Simulation summary

Q: What does rev-vdW-DF2 give for a parallel-aligned BN homobilayer undergoing in-plane interlayer translation from Ab Bc to Ab Ca registry (vertical pressure P_z = 8 GPa, site labels in bottom-up order, uppercase anions) (remark: not checked against measurements; this method probably binds layers somewhat too strongly)?
A: The barrier to relative in-plane translation of the layers is 13.35 meV per unit cell and the sliding energy barrier per unit area is 2.450 meV/Å².

Q: What does PW6B95-D3(BJ)//ωB97X-D3(BJ) give for the gas-phase protolysis Ti(CH3)Cl3 + N2H4 → Ti(NH2NH)Cl3 + CH4 (remark: the same calculation in ωB97M-V missed its lab check on transition metals' reaction enthalpies)?
A: The enthalpy of reaction at 298 K is -159.4 kJ/mol.

Q: What does GGA-PBEsol give for Au_2 supported on the 0.5 ML (2×1) phase of O chemisorbed in the threefold hollows of Mo(110) (most favorable adsorption geometry found, cluster unreacted with the surface) (remark: the same calculation in r2SCAN+rVV10 missed its lab check)?
A: The E_b = [n E_adatom/slab − E_cluster/slab − (n − 1) E_slab]/n is 0.12 eV, the binding energy of one atom to the rest of the adsorbed cluster, relative to an isolated adatom (positive if bound) is 0.23 eV, the formation energy per metal atom (reference: bulk metal) is 0.37 eV and the average energy per atom needed to remove all atoms of the cluster from the surface to vacuum as free atoms is 3.36 eV.

Q: What does r²SCAN+rVV10 give for the band of the symmetric Si-H stretch of SiH3 bonded to Si (one mode per cell) at the reacting site after the step SiH3CH3(g) → SiH3* + CH3* (at the two atoms of one dimer (bare Si and bare Si)) on otherwise H-covered Si(001)-2×1 (2.4 nm² cell) (remark: not checked against measurements; the product may have lower forms)?
A: The integrated IR absorption intensity per cell, polarised along the surface normal is 30 km/mol.

Q: What does RPBE on r²SCAN geometries give for vacancy-assisted Hf migration in hexagonal AlTi2C in P63/mmc, No. 194 (Al-site substitutional–vacancy pair, vacancy also on the Al site) (remark: not checked against measurements)?
A: The solute–vacancy binding enthalpy at 0 K (positive when the pair is bound) is 0.02 eV.

Q: What does r²SCAN+rVV10 give for the reaction MeOH → OMe* + H* (dissociative adsorption) on bare GaN(10-10) (0.99 nm² cell)?
A: The new H-N bond length in the product is 1.03 Å and the new O-Ga bond length in the product is 1.84 Å.

Q: What does r²SCAN give for a vanadium dopant on a Si site in tetragonal ZrSiO4 in I41/amd, No. 141?
A: The number of singly occupied orbitals in the +1 charge state is 0.0, the number of singly occupied orbitals in the 0 charge state is 1, the number of singly occupied orbitals in the -1 charge state is 2, the number of singly occupied orbitals in the -2 charge state is 3, the μ_V in the PAW sphere at defect charge state q = 0 is 0.89 μB and the μ_V in the PAW sphere at defect charge state q = -1 is 1.72 μB.

Task: estimate the DD-PBE0 on HSE06 geometries result for a Ti–Ba defect pair (Ti_Hf–Ba_Hf) in baddeleyite-type HfO2 (charge -1, spin 1/2, about C1 symmetry, nucleus: Ti with 6 O at 1.85 to 2.18 Å, part of the defect, 2.97 Å from the atom with the most spin) (remark: not checked against measurements; this charge is never the stable one).
Answer: nuclear quadrupole coupling constant C_Q of ⁴⁷Ti -28.0 MHz

Task: estimate the PBEsol on HSE06 geometries result for a Cl–C defect pair (Cl_C–C_Si) in 4H-SiC in P63mc, No. 186 (4H polytype, charge 0, spin 1/2, on the hexagonal site of C and the quasi-cubic site of Si, about Cs symmetry, nucleus: C with 4 Si at 1.88 to 1.89 Å, 4.4 Å from the atom with the most spin).
Answer: isotropic ¹³C hyperfine coupling constant 27.1 MHz, dipolar ¹³C hyperfine coupling constant T (A∥ = a_iso + 2T) 1.32 MHz and ∫(ρ↑ − ρ↓) dV over the atom's Voronoi cell 0.016 electrons

Task: estimate the HSE06+D3(BJ)//r²SCAN+rVV10 result for a 4-atom Re cluster on α-cristobalite SiO2(101) with 4.9 single silanols per nm² (unreacted with the surface) (remark: the same calculation in r2SCAN+rVV10 missed its lab check; may include a change of the surface itself; rests on an intact structure that is metastable against reacting with the surface; the flat form isn't level).
Answer: flat-lying to heaped or upright conversion energy -0.30 eV

Q: What does RPBE + defect scattering theory give for interstitial C next to a vacancy of Ru in Ru2Si in Pnma (vacancy on the 4c Ru site whose nearest neighbor is Si at 2.44 Å, in a hole beside the vacant site) (remark: not checked against measurements; only metastable, as the same atoms are lower as a pair)?
A: The orientationally averaged specific residual resistivity (dilute limit) is 62.2 μΩ cm per at.%.

Q: What does LAK on r²SCAN geometries give for an H atom (neighbours Zn at 1.68 Å (which has 3 O), In at 1.98 Å (5 O); nearest O at 2.80 and 2.84 Å) at an O vacancy holding one H (charge -1; as H on metal; the missing O was bonded to 2 In, 1 Ga and 1 Zn; nearest metals Zn at 1.9 Å, In at 2.3 Å, In at 2.3 Å, Ga at 2.5 Å and In at 3.4 Å) in non-crystalline In–Ga–Zn oxide with [In]:[Ga]:[Zn] = 1:2:1 (remark: such values missed their lab check, which had only other elements; a learned potential made the glass; it may ionize in a larger cell; metals trap two of the electrons, and in HSE06 such forms are almost never as stable as charge +1)?
A: The ²H quadrupolar coupling constant (C_Q) is 0.049 MHz and the quadrupole asymmetry parameter η is 0.64.

Q: What does r²SCAN give for H interstitial in amorphous In-Ti-O (In:Ti = 5:1) (remark: a learned potential made the glass; not checked against measurements; only 6 of 18 sites gave a value)?
A: The SD over sites of the lowest one-hop barrier from H on a metal to a hydroxyl, charge state -1 is 0.34 eV.

Task: estimate the binary-encounter-Bethe (BEB) theory on G0W0 levels//ωB97X-D3(BJ) result for gaseous InMe(OAc) (name: (acetato)(methyl)indium) (remark: not checked against measurements).
Answer: electron-impact total ionization cross section (TICS) at 8 eV 0.0333 Å², electron-impact total ionization cross section (TICS) at 10 eV 0.307 Å², electron-impact total ionization cross section (TICS) at 12 eV 0.876 Å², electron-impact total ionization cross section (TICS) at 15 eV 2.21 Å², electron-impact total ionization cross section (TICS) at 20 eV 5.35 Å² and electron-impact total ionization cross section (TICS) at 30 eV 10.0 Å²

Task: estimate the r²SCAN+rVV10 on rev-vdW-DF2 geometries result for an ordered monolayer of the alkyne C6H10 (C-H* + R-C≡CH → C-CH=CHR*, R = butyl) on fully H-terminated diamond (111), i.e. one H atop each top-layer C (coverage 3.65 molecules nm⁻², 1 per surface cell) (remark: not checked against measurements).
Answer: per-molecule reaction energy ΔE_r (from the uncoated surface and gaseous reactant, ΔE_r < 0 favorable) -1.55 eV

Q: What does HSE06 at r²SCAN's lattice give for a vacancy–B defect pair (Vac_O–B_Si) in tetragonal HfSiO4 in I41/amd, No. 141 (charge state 0, Cs symmetry)?
A: The mean B–O distance (defect B to 3 O neighbours) is 1.391 Å.

Task: estimate the LAK on r²SCAN geometries result for MgZnO2 (Pmc2₁) with 12.5% Al substitution for Zn (2.6×10²¹ cm⁻³) (chemically ordered alloy, periodic neutral impurities, r2SCAN lattice of the undoped host, spin-orbit coupling neglected) (remark: not checked against measurements).
Answer: height of the Fermi level above the conduction band bottom in the undoped crystal with the same free-electron density and a uniform neutralising background 1.561 eV

Q: What does LAK on r²SCAN geometries give for AlSb:Se (F-43m, [Se] = 1.1×10²¹ cm⁻³, 6.25% of the Sb sublattice) (periodically repeated neutral impurity, at the pure host's r2SCAN+rVV10 lattice constants, SOC not included) (remark: not checked against measurements; the mass is rough, as the band is strongly mixed)?
A: The band velocity at the Fermi surface normalized to the undoped band's (corrected for the dopant array's band folding) is 0.92.

Q: What does HSE give for an Y–Mg defect pair (Y_Ti–Mg_Ti) in anatase TiO2 (most stable configuration of each charge state) (remark: the pair may not be bound; not checked against measurements)?
A: The ΔE^f (q = -3, E_F = E_v, hydrostatic, ΔV/V_0 = -1.5%) is 386 meV, the change in defect formation energy at -2% biaxial strain in the (001) plane for charge state -3, with the Fermi level at the VBM is 794 meV and the formation energy at -1% strain under [100] uniaxial stress relative to the unstrained crystal, charge state -3, energetically most favourable orientation, Fermi level at the valence band maximum is 160 meV.

Q: What does DD-PBE0 on HSE06 geometries give for a Rh dopant on an Al site (Rh_Al) in sapphire (Al2O3) (charge -3, spin 1/2, about C1 symmetry, nucleus: O with 3 Al at 1.77 to 1.87 Å and 1 Rh at 2.06 Å, 2.06 Å from the atom with the most spin) (remark: this charge is never the stable one)?
A: The ¹⁷O hyperfine coupling (A_xx + A_yy + A_zz)/3 is -2.71 MHz, the axial component of the ¹⁷O hyperfine tensor, (A∥ − A_iso)/2 is -4.19 MHz, the nuclear quadrupole coupling constant of ¹⁷O is -1.76 MHz and the ∫(ρ↑ − ρ↓) dV over the atom's Voronoi cell is 0.025 electrons.

Task: estimate the DD-RSH-CAM result for a Mg interstitial (Mg_i) in cubic Al4Sb3As in P-43m, No. 215 (ordered alloy) (remark: a further charge may be stable; a lower state may be missing; the guest may have taken a host atom's site; this method missed its lab check).
Answer: lowest stable charge state 0.00 e

Task: estimate the RPBE on r²SCAN geometries result for B at an Ta site in a-Ni50Ta50 (mean of the per-site values) (remark: not checked against measurements; a learned potential made the glass; some hops differ from the host atom's; only 1 site gave a value; sites were chosen for an easy hop of the host's atom).
Answer: binding energy to a neighboring Ta vacancy (positive = attractive) -0.24 eV

Task: estimate the harmonic transition-state theory on RPBE//rev-vdW-DF2 result for the dissociation of adsorbed OC(O)CHC(O)O into adsorbed OC(O)CC(O)O and H on Pt(111).
Answer: base-10 logarithm of the forward reaction rate constant in s⁻¹ at 200 °C 7.9, base-10 logarithm of the forward reaction rate constant in s⁻¹ at 300 °C 8.9, base-10 logarithm of the forward reaction rate constant in s⁻¹ at 400 °C 9.6 and base-10 logarithm of the per-site reverse rate constant in s⁻¹ at 300 °C and unit coverages 6.8

Task: estimate the r²SCAN on HSE06 geometries result for Pt on Zr's site in monoclinic ZrO2 in P21/c (charge -3, spin 1/2, about C1 symmetry, nucleus: Zr with 7 O at 2.08 to 2.31 Å and 1 Pt at 2.79 Å, 2.79 Å from the atom with the most spin) (remark: hardly checked against measurements for such a metal; this charge is never the stable one; the isotropic part is numerically unsure by about 3 MHz; the isotropic part lacks core polarization; in a test radical the isotropic part was over 25% off the all-electron value).
Answer: ⁹¹Zr isotropic hyperfine coupling constant 1.91 MHz